compound, space group, case, theory, calculated E_gap [eV]
AuInS2, R-3m, -1% uniaxial strain along [0001], HSE06, 1.89
Cs3TeH, Pm-3m, -, RS-DDH, 3.60